DFT results

ordered Ta0.5Nb0.5N (Pm, #6), Pm order with 33% unlike pairs; DFT-r2SCAN; density of states within about 0.4 eV of the Fermi energy: 0.121 states/eV per atom; energy per atom referenced to the Pmm2-ordered phase with 25% unlike pairs: -0.506 meV atom⁻¹
Ca3MgC4N8 (R-3m, #166); DFT-HSE06; bulk modulus B0: 78 GPa
anti-CdCl2-type Y2C, +5.4% shear strain between [0001] and [11-20]; DFT-HSE06; calculated VBM–CBM gap: 0.00 eV; vs observed: unstrained Y2C (R-3m): band gap = 0 eV (metallic, no gap)
Hf4MnRh3 (P4/mmm, #123), +2.4% uniaxial strain along [110], other dimensions held; DFT-r2SCAN (remark: doubtful); energy difference ΔE with respect to the unstrained lattice: 7.922 meV atom⁻¹
VPt3 (P63/mmc), spins ferromagnetic; PBEsol+SOC; density of states within about 0.2 eV of the Fermi energy: 1.125 states/eV per atom; largest single-site spin moment (m_max): 0.409 μB; largest single-atom μ_orb (magnitude): 0.014 μB; vs observed: VPt3 (phase not stated): ordered moment = 1 μB (for V, 1.7 K, atomically ordered)
Ga2AlAs3 (Cmc21, #36); DFT-r2SCAN; calculated VBM–CBM gap: 1.35 eV
TiCuAl2 (P4/mmm, #123), on the lattice of TiPtAl2; DFT-PBEsol; density of states within about 0.2 eV of the Fermi energy: 0.557 states/eV per atom; average vF: 4.019 10⁵ m/s; G_Hill: 62.63 GPa; Hill Young's modulus EH: 155.9 GPa; elastic modulus C11: 169.7 GPa; elastic modulus C12: 60.28 GPa
PtTe2O8 (C2/m); TM (remark: doubtful); harmonic mean of the directional hole effective masses: 3.446 m0
KMn4As3 (P4/mmm, #123); PET-OMat-S (machine-learned potential) (remark: doubtful: it relaxed to a cell whose proportions differ from the given one's by over 8%; without LO-TO splitting); highest phonon wavenumber at q = 0 (without LO–TO splitting): 302 cm^-1
MgZn2Se3 (I-4m2); DFT-PBEsol; harmonic mean of the directional hole effective masses: 0.301 m0; G_Hill: 22.67 GPa; Hill Young's modulus EH: 60.23 GPa; elastic modulus C11: 96.81 GPa; elastic modulus C12: 29.07 GPa
TaCoSi (F-43m, #216); DFT-PBEsol; CBM effective mass: 1.49 m0
CoMn (P3m1, #156); CHGNet 0.3.0 (machine-learned potential); atomic volume: 10.6 Å³/atom
Ga2AsBi (I-42d, #122), at 3 GPa; DFT-r2SCAN; ΔV/V0: -4.737 %
Ba4SnGe3O12 (P1, #1), +2% biaxial strain in the (001) plane; DFT-r2SCAN; atomic volume: 17.8 Å³/atom
C9H9ClO3 (P21, #4), at 1 GPa; r2SCAN+D3(BJ); harmonic mean of the directional hole effective masses: 2.247 m0
Cu2InAlO4 (P2/m), -0.5% biaxial strain in the (100) plane; DFT-r2SCAN; lattice constant a: 5.417 Å; b-axis lattice constant: 3.043 Å; unit-cell parameter c: 5.959 Å; density: 5.897 g/cm^3; ⟨dNN⟩: 1.889 Å; d_min(O–first shell): 1.839 Å
SrBi2HfO6 (R3, #146); v2-sregTM; calculated smallest valence-to-conduction band gap at the same k-point: 3.309 eV
CsNa2TaSe3S (Cm); DFT-HSE06; calculated smallest valence-to-conduction band gap at the same k-point: 2.970 eV
SbGaO2Se (P4mm, #99), -1.5% biaxial strain in the (001) plane; DFT-HSE06; atomic volume: 16.1 Å³/atom
δ-TiH2, +2% uniaxial strain along [110], other dimensions held; DFT-PBEsol; lowest optical phonon frequency at Γ (imaginary shown as negative): 1097 cm^-1
Sr3VN3 (Cmcm, #63); DFT-HSE06; atomic volume: 18.6 Å³/atom
ZrHf2Se6 (P-31m, #162); rev-vdW-DF2; E_form: -1.35 eV per atom
CsY2TlTe4 (P-6m2); PET-MAD-S 1.6 (machine-learned potential); atomic volume: 37.3 Å³/atom
rock-salt AgCl (Fm-3m, #225); WC; calculated VBM–CBM gap: 0.71 eV; vs observed: band gap = 3.2 eV (rock-salt, 300 K, indirect)